Q: What does r2SCAN+D3(BJ) give for a (001)-oriented surface of LiTiSi2O6 pyroxene (5.0 Å film)?
A: The E_surf is 1.85 J m-2.

Task: estimate the HSE06 result for Ti2MoWGe4Si4 (space group C222).
Answer: ΔH_f -0.31 eV/atom